First-principles data

When the reaction O-H* + InI3 → O-InI2* + HI (first ligand exchange) on bixbyite In2O3(111) ALD starting surface with 3.4 bridging hydroxyls (OH) per nm² (slab model with a 1.78 nm² lateral cell) is calculated with r2SCAN+rVV10, the new In-O bond length in the product is 2.08 Å.

We ran r2SCAN+rVV10 on the reaction O-H* + O-InEt2* → (O)2InEt* + C2H6 (later ligand exchange; following O-H* + InEt3 → O-InEt2* + C2H6; the grafted In is bonded to one O and one OH of the surface) on amorphous SiO2 with 4.1 × 10¹⁴ OH groups/cm² (simulation box cross-sectional area: 1.45 nm2) (remark: one patch of a glass that a learned potential made) and found that its newly formed In–O bond distance in the final state is 2.00 Å.